- bond scission in a free SnH2(OH2) molecule to form SnH2 and H2O: ωB97M-V//ωB97X-D3(BJ) (remark: not checked against measurements) bond cleavage energy at 0 K 0.48 eV
- an O vacancy near the interface of amorphous Al2O3 on amorphous InGa3Zn2O8, 4.2 Å into the amorphous Al2O3 from interface 1, at a site bonded to 4 Al: r2SCAN (remark: one site in one model; one charge is only metastable; a lower structure may be missing; the same calculation in HSE06 missed its lab check) E(+2/+1) − EV, with EV of amorphous InGa3Zn2O8 3.45 eV, E(+2/0) − EV, with EV of amorphous InGa3Zn2O8 2.94 eV
- monoclinic IGZO (InGaZnO4) (P2/m, no. 10), complex formed by aluminum on the gallium site and nitrogen on the oxygen site, Ga and Zn ordered in rows, charge +2, spin 1/2, on the O site with 2 Ga and 2 Zn at a mean 1.99 Å, about Cs symmetry, nucleus: O with 2 Ga at 1.86 to 1.93 Å and 1 Zn at 2.06 Å, 3.09 Å from the atom with the most spin, mean of 2 alike: HSE06 p-orbital spin population in the atom's PAW sphere 0.009 electrons
- diamond cubic silicon (Fd-3m, no. 227), interstitial zirconium, charge +1, spin 3/2, about Td symmetry, nucleus: Si with 4 Si at 2.35 to 2.36 Å, 8.06 Å from the atom with the most spin, mean of 24 alike: PBEsol on HSE06 geometries spin-up minus spin-down electron count in the atom's Voronoi cell 0.006 electrons
- the reaction Al(CH3)* → Al* + CH3* on Al/Sc-terminated Al3Sc(111) precovered with 9.5 C per nm², 1.16 nm² cell: optB88-vdW//rev-vdW-DF2 (remark: the same calculation in rev-vdW-DF2 missed its lab check on clean surfaces' barriers; the surface itself rearranges; the layer rearranges into a lower form than its reference; an adsorbed state may be short-lived; the layer has a lower arrangement that the search missed; the barrier may be far too high, as the path may not begin at the reactant's lowest pose; may include a further rebuilding of the surface; the products may have a lower form, or attract; the top lies below the separated reactants or products) reverse reaction barrier with respect to separately adsorbed products -0.33 eV
- CdS (P63mc), slip by 1/3[1-100] on (0001), in the glide set, under 3% compressive strain along the plane's normal, counting the work against that constant stress: PBEsol on r2SCAN geometries (remark: not checked against measurements) unstable stacking energy, atoms relaxed only perpendicular to the fault plane 740 mJ/m², generalized stacking fault energy (GSFE) at the end of the slip path, relaxed only normal to the fault plane 14.6 mJ/m²
- the gas-phase dissociative electron attachment e⁻ + GaCl2I → GaCl2⁻ + I: ωB97M-V//ωB97X-D3(BJ) (remark: not checked against measurements) minimum energy thermochemically required for the reaction at 0 K -0.30 eV
- intermediate in the gas-phase formation of RuHCl(CO)3 and AlH2Cl from RuCl2(CO)3 and AlH3 via ligand exchange, singlet state, old and new bonds both present: r2SCAN-D4//ωB97X-D3(BJ) (remark: not checked against measurements) relative enthalpy at 298 K (vs. separated reactants) -234.9 kJ/mol